{"compound": "interstitial H near the a-ZrO2/a-Al2O3 interface", "system": "site in a-Al2O3 at 0.3 Å from interface no. 2, bound to 1 O in the +1 state and to 2 Zr in the -1 state", "method": "HSE", "remark": "one site in one model; a metastable level; the H stays a proton, with its electrons on the stack's own atoms; its depth differs with its charge; this method missed its lab check", "thermodynamic charge-state transition energy (+1/0) measured from the valence band top of amorphous ZrO2 [eV]": 4.81, "energy from the +1/0 transition level up to the amorphous ZrO2 CBM [eV]": 0.26, "thermodynamic charge-state transition energy (+1/0) measured from the valence band top of amorphous Al2O3 [eV]": 4.42, "energy from the +1/0 transition level up to the amorphous Al2O3 CBM [eV]": 1.02}
{"compound": "an O vacancy near the interface of amorphous ZrO2 on amorphous SiO2", "system": "1.2 Å into the amorphous ZrO2 from interface 1", "method": "HISS", "remark": "one site in one model; the glass itself may hold the carrier; the defect moves or rebonds away from this site; a lower structure may be missing; the same calculation in HSE06 missed its lab check", "thermodynamic charge-state transition energy (+2/0) measured from the valence band top of amorphous ZrO2 [eV]": 4.99}